DFT results

crystal, symmetry, case, theory, remark, result
Ce1 O6 Sb1 Zr1, P312, -, M06-SX, -, largest atomic spin magnetic moment 0.998 μ_B
As1 Cr1 S4, C2/m, started as C2/m (form 1), r2SCAN, -, largest atomic spin magnetic moment 2.823 μ_B
ordered MgMn2Se2Te0.5S0.5, Cm, -, TASK, -, largest atomic spin magnetic moment 4.488 μ_B
Cl6 Cu1 Ni1 Rb2, P-3m1, +2% biaxial strain in the (0001) plane, HSE12s, -, largest atomic spin magnetic moment 1.729 μ_B
VOF2, Imm2, spins up-down-up-down, HSE06+D3(BJ), -, largest atomic spin magnetic moment 1.091 μ_B; total energy difference ΔE relative to the FM-initialised state -0.215 meV per V atom
MgAgAs-type ErNiSb, -, +1% biaxial strain in the (110) plane, HSE06, -, largest atomic spin magnetic moment 3.018 μ_B; total energy per atom referenced to zero strain 2.561 meV/atom; average in-plane stress (σ_xx + σ_yy)/2 (tensile > 0) 1.944 GPa
Bi1 Cl6 V1, R-3, "+2% uniaxial strain along [0001], other dimensions held", BEEF-vdW, -, largest atomic spin magnetic moment 1.865 μ_B; total energy per atom referenced to zero strain 1.322 meV/atom; uniaxial stress (tension positive) 0.991 GPa
Al1 Cu1 Fe1, P4/nmm, spins up-down-up-down, PBEsol, -, largest atomic spin magnetic moment 0.729 μ_B; D(E) averaged from about 0.4 eV below to about 0.4 eV above E_F 1.032 states/eV per atom
Fe3 O5 Sr2, Cmmm, spins alternating (001) planes, HSE06, -, largest atomic spin magnetic moment 3.691 μ_B
RbCrVCl6, P312, -, r2SCAN, -, largest atomic spin magnetic moment 3.120 μ_B
PuF3 (plutonium trifluoride), P63/mmc, +2.4% uniaxial strain along [11-20], mBEEF, -, largest atomic spin magnetic moment 5.049 μ_B
VSi4C4Sn, Cm, on the lattice of PbSi4C4Sn, PBEsol, -, largest atomic spin magnetic moment 0.837 μ_B
F6 Mn2 Pb1, P-31m, spins alternating (11-20) planes, PBEsol, -, largest atomic spin magnetic moment 4.531 μ_B; total energy relative to the ferromagnetically initialized calculation -4.67 meV per Mn atom
Fe2P2O7 (ferrous pyrophosphate), C2/m, +1% uniaxial strain along [010], PBE0, -, largest atomic spin magnetic moment 3.521 μ_B
La2 Ni1 O6 Sn1, P4/mmm, -, HSEsol, -, largest atomic spin magnetic moment 1.709 μ_B
Fe1 La2 Li1 O6, R-3, -3% biaxial strain in the (11-20) plane, r2SCAN, not the ground state, largest atomic spin magnetic moment 2.420 μ_B; total energy per atom referenced to zero strain 17.87 meV/atom; average in-plane stress (σ_xx + σ_yy)/2 (tensile > 0) -9.076 GPa
C4H12Br4FeP, F-43m, at 1 GPa, LDA, -, largest atomic spin magnetic moment 3.553 μ_B
TiIrO3, R3c, -, HSE06, -, largest atomic spin magnetic moment 0.773 μ_B
Cr1 Pd2 Te4, C2/m, spins up-up-down-down, HSE06, -, largest atomic spin magnetic moment 3.322 μ_B
Eu1 Ge3 Pt1, I4mm, on the lattice of EuCoGe3, PBEsol, -, largest atomic spin magnetic moment 6.489 μ_B
CsOsF6 (cesium hexafluoroosmate(V)), R-3m, -0.5% uniaxial strain along [1-100], AM05, -, largest atomic spin magnetic moment 1.954 μ_B; total energy per atom referenced to zero strain 0.026 meV/atom; uniaxial stress (tension positive) -0.101 GPa
Ag3 Cr1 H6, C2/m, -, GAM, -, largest atomic spin magnetic moment 3.187 μ_B
LaCmBr3Cl3, P-6, +3% uniaxial strain along [11-20], r2SCAN, -, largest atomic spin magnetic moment 6.540 μ_B
Bi1 Ce1 Te1, P4/nmm, -4.5% biaxial strain in the (100) plane, HSEsol, -, largest atomic spin magnetic moment 0.986 μ_B